First-principles data

Crystal  Space group  Method  Remark  Result
Ca3PbI8  P-3m1, No. 164  PBEsol+D3(BJ)  -  highest zone-centre vibration of the computed cell 228.9 cm⁻¹; energy of mixing from PbI2 and CaI2 in the P-3m1 structure 1.055 meV/atom
Na2PdI2Br4  I4/mmm, No. 139  PET-MAD-S 1.6 (machine-learned potential)  -  highest zone-centre vibration of the computed cell 250.5 cm⁻¹
Li2TaNbO6  R3, No. 146  DFT-PBEsol  -  highest zone-centre vibration of the computed cell 891.7 cm⁻¹; energy of mixing from LiTaO3 and LiNbO3 in the R3c structure 1.800 meV/atom
ZrTiSe2S2  Cmmm, No. 65  GFN1-xTB (tight binding)  doubtful: it relaxed to a cell whose proportions differ from the given one's by over 8%  highest zone-centre vibration of the computed cell 358.8 cm⁻¹; energy of mixing from ZrTiS4 and ZrTiSe4 in the Cmmm structure -1.291 meV/atom
Pb4TeS3  Pm-3m, No. 221  PET-MAD-S 1.6 (machine-learned potential)  -  highest zone-centre vibration of the computed cell 109.9 cm⁻¹
InGaAl2N4  Pm, No. 6  DFT-PBEsol  -  highest zone-centre vibration of the computed cell 757.5 cm⁻¹; energy of mixing from GaAlN2 and InAlN2 in the Pmn21 structure 20.59 meV/atom
HfZr2TiO8  Pmm2, No. 25  DFT-PBE  -  highest zone-centre vibration of the computed cell 669.5 cm⁻¹
K4AgAuBi2  C2/m  DFT-PBE  -  highest zone-centre vibration of the computed cell 155.9 cm⁻¹; energy of mixing from K2AgBi and K2AuBi in the Cmcm structure -0.210 meV/atom; hole mass (harmonic mean over directions) 1.151 m_e; shear modulus (Hill average) 7.35 GPa; Young's modulus (Hill average) 19.00 GPa; Poisson's ratio (Hill average) 0.292
Ca4SiI4  P-43m, No. 215  PET-OMAD-S (machine-learned potential)  -  highest zone-centre vibration of the computed cell 233.2 cm⁻¹
zinc-blende SnSi  -  DFT-PBEsol  -  highest zone-centre vibration of the computed cell 343.1 cm⁻¹; energy of mixing from Si and Sn in the Fd-3m structure 139.8 meV/atom
Cd3Sb2P4  P-43m, No. 215  DFT-PBE  -  highest zone-centre vibration of the computed cell 248.4 cm⁻¹
TlZn3  Immm, No. 71  PET-MAD-S 1.6 (machine-learned potential)  -  highest zone-centre vibration of the computed cell 179.3 cm⁻¹
AlIn2GaN4  Cm, No. 8  PET-OMAD-S (machine-learned potential)  -  highest zone-centre vibration of the computed cell 680.2 cm⁻¹; energy of mixing from In3GaN4 and Al3GaN4 in the Cm structure 31.81 meV/atom
ScGaBi2O6  R3  WC  -  highest zone-centre vibration of the computed cell 663.0 cm⁻¹
Pb2TeS  P4/mmm, No. 123  DFT-r2SCAN  -  highest zone-centre vibration of the computed cell 99.71 cm⁻¹
zinc rhodium oxide  Fd-3m, No. 227  DFT-PBE  -  highest zone-centre vibration of the computed cell 575.9 cm⁻¹
LuYIr6B2C2  P-6m2, No. 187  SevenNet-l3i5 (machine-learned potential)  -  highest zone-centre vibration of the computed cell 724.8 cm⁻¹
AlGaO3  Pm, No. 6  DFT-PBEsol  -  highest zone-centre vibration of the computed cell 845.4 cm⁻¹; energy of mixing from Al2O3 and Ga2O3 in the R3m structure 8.416 meV/atom
ZnCdGe2As4  I-4  DFT-r2SCAN  -  highest zone-centre vibration of the computed cell 270.8 cm⁻¹; energy of mixing from CdGeAs2 and ZnGeAs2 in the I-42d structure 10.51 meV/atom
K2NO8I  I-4m2, No. 119  MACE-MPA-0 (machine-learned potential)  -  highest zone-centre vibration of the computed cell 817.5 cm⁻¹
TiSiC2  P3m1  DFT-PBE  -  highest zone-centre vibration of the computed cell 742.6 cm⁻¹
CaHgP  P-62m, No. 189  PET-OMAD-S (machine-learned potential)  -  highest zone-centre vibration of the computed cell 208.6 cm⁻¹
Li2Zn2AsP  P-4m2, No. 115  DFT-PBEsol  -  highest zone-centre vibration of the computed cell 398.8 cm⁻¹; energy of mixing from LiZnP and LiZnAs in the F-43m structure 4.724 meV/atom
ZrSnO4  I41/a  DFT-PBE  -  highest zone-centre vibration of the computed cell 665.4 cm⁻¹